Simulation summary

| crystal | system | method | remark | result |
|---|---|---|---|---|
| aqueous conversion of [Ge(C2H2O3)(OH)4]²⁻ (octahedral, singlet, ligand bound by 1 alcohol O and 1 carboxyl O) to [Ge(C2H2O3)(OH)4]²⁻ (trigonal bipyramidal, singlet, ligand bound by 1 alcohol O) | ligand, in any protonation state: glycolate | ωB97M-V/SMD//B3LYP-D4 with no outer waters | not checked against measurements | ΔG° at 25 °C 15.8 kJ/mol |
| clean (110) surface of molybdenum | band of the wag of H bonded to Mo and Si (one mode per cell) at the reacting site after the step SiH3* → SiH2* + H* (earlier: SiH4 dissociates at its bond to H), supercell cross-section 1.1 nm² | PBEsol | such values missed their lab check in r2SCAN+rVV10; the product may have lower forms | wave number (harmonic) 261 cm⁻¹ |
| gas-phase dissociative ionization e⁻ + Sn(hmds)(OH) → Sn(OH) + hmds⁺ (rearranged) + 2 e⁻ | hmds: bis(trimethylsilyl)amido | PBE0-D3(BJ)//ωB97X-D3(BJ) | not checked against measurements | thermochemical onset at 0 K 9.03 eV |
| AlN(101̄0) fully covered with Al-OH and N-H groups (one OH per top Al, one H per top N) | Br atom (no bond to the surface; accepting 2 H bonds from N, accepting 2 H bonds from O) of reacted HBr (split into Br (with no bond to the surface) and H (on O)), adsorbate coverage of 1.08 per nm² | PBEsol ΔSCF on r2SCAN+rVV10 geometries | its lab check passed, but had no case like this; the surface is metastable, as it has a lower form; other products may be lower | BE(Br 3d5/2) relative to E_vac of the surface prior to adsorption (single-line experimental calibration) 73.00 eV |